Simulation summary

At the r2SCAN+D3(BJ) level, carbon dioxide phase III (ε = +2.4% along [100], all other strain components zero) shows a hole eff. mass (directional harmonic avg.) of 2.835 m0, a strain energy of -0.176 meV per atom and a tension-positive uniaxial stress of 0.411 GPa.